DFT results

According to r²SCAN (relaxing), a vacancy-containing Ru (20-21) grain boundary (large-volume Ru site vacant) has a segregation energy per defect of -0.638 eV, a boundary energy of 2.51 J/m², an excess volume of 0.653 Å and a specific resistance of 0.8106 fΩ m².

At the PET-MAD (a learned potential) level, a Σ13(320) grain boundary in Cu with C in hole 1 and S in hole 3 and C for its roomy atom, in a 2-fold cell shows a segregation energy per defect of -0.437 eV and an excess volume of 0.797 Å.